r²SCAN molecular dynamics predicts that the recoil ejection of H from the surface of HCl-modified H-Si(111) (originally one H on each top Si, 2.6 HCl/nm² added) (kick along the outward normal to the H atom, which has 1 H-Si bond to the surface and lies 0.70 Å below the highest atom, 1.15 nm² cell at 0 K, one trajectory after a recoil of 3.776 eV) has a sphere-integrated magnetic moment on the H after 2.12 fs of 0.00 μ_B, a sphere-integrated magnetic moment on the H after 4.94 fs of 0.00 μ_B, a sphere-integrated magnetic moment on the H after 9.27 fs of 0.32 μ_B and a sphere-integrated magnetic moment on the H after 15.63 fs of 0.36 μ_B.
r²SCAN molecular dynamics gives the recoil ejection of H from the surface of α-quartz SiO2(10-10) with 7.6 vicinal silanols per nm² (kick along the outward normal to the H atom, which has 1 H-O bond to the surface and is outermost, 1.31 nm² cell at 0 K, one trajectory after a recoil of 7.694 eV) a sphere-integrated magnetic moment on the H after 1.42 fs of 0.00 μ_B, a sphere-integrated magnetic moment on the H after 3 fs of 0.00 μ_B, a sphere-integrated magnetic moment on the H after 4.98 fs of 0.00 μ_B, a sphere-integrated magnetic moment on the H after 8.35 fs of 0.30 μ_B and a sphere-integrated magnetic moment on the H after 13.93 fs of 0.36 μ_B.
r²SCAN molecular dynamics predicts that the recoil ejection of H from the surface of (0001)-oriented ruthenium with 4.0 × 10¹⁴ hydrogen atoms/cm² added to its bare surface (kick along the outward normal to the H atom, which has 3 H-Ru bonds to the surface and is outermost, 0.76 nm² cell at 0 K, one trajectory after a recoil of 3.101 eV) has a sphere-integrated magnetic moment on the H after 2.28 fs of 0.00 μ_B, a sphere-integrated magnetic moment on the H after 4.98 fs of 0.00 μ_B, a sphere-integrated magnetic moment on the H after 8.82 fs of 0.26 μ_B and a sphere-integrated magnetic moment on the H after 13.66 fs of 0.33 μ_B.
r²SCAN molecular dynamics gives the recoil ejection of H from the surface of a-Si$_{3}$N$_{4}$ with F and NH (rearranged structure) (kick along the outward normal to the H atom, which has 1 H-N bond to the surface and is outermost, 1.16 nm² cell at 0 K, one trajectory after a recoil of 5.804 eV) (remark: a learned potential made the glass) a sphere-integrated magnetic moment on the H after 1.71 fs of 0.00 μ_B, a sphere-integrated magnetic moment on the H after 4 fs of 0.00 μ_B, a sphere-integrated magnetic moment on the H after 9.06 fs of 0.34 μ_B, a sphere-integrated magnetic moment on the H after 15.49 fs of 0.38 μ_B and a sphere-integrated magnetic moment on the H after 22.61 fs of 0.38 μ_B.